Calculated properties

r²SCAN predicts that La2NiPdCu (space group P21/m) has a La 5d electron count per atom (filled states) of 2.3, a lanthanum 5d band centre (filled states only, Fermi level at zero) of -2.19 eV, a La 4f electron count per atom (filled states) of 0.2, a lanthanum 4f band centre (filled states only, Fermi level at zero) of -1.94 eV, a Ni 3d electron count per atom (filled states) of 8.9 and a nickel 3d band centre (filled states only, Fermi level at zero) of -1.87 eV. r²SCAN predicts that orthorhombic LaRe4GeSi (space group Amm2) has a La 5d electron count per atom (filled states) of 2.2, a lanthanum 5d band centre (filled states only, Fermi level at zero) of -2.49 eV, a La 4f electron count per atom (filled states) of 0.2, a lanthanum 4f band centre (filled states only, Fermi level at zero) of -1.56 eV, a Re 5d electron count per atom (filled states) of 5.9 and a rhenium 5d band centre (filled states only, Fermi level at zero) of -2.90 eV. r²SCAN gives AgAu14Sn (space group P4/mmm) a Sn 5p electron count per atom (filled states) of 2.9 and a tin 5p band centre (filled states only, Fermi level at zero) of -4.44 eV. r²SCAN predicts that monoclinic CuZn2In (space group P2_1/m) has a Cu 3d electron count per atom (filled states) of 9.8, a copper 3d band centre (filled states only, Fermi level at zero) of -3.75 eV, a Zn 3d electron count per atom (filled states) of 10, a zinc 3d band centre (filled states only, Fermi level at zero) of -7.76 eV, an In 5s electron count per atom (filled states) of 1.5 and an indium 5s band centre (filled states only, Fermi level at zero) of -5.84 eV.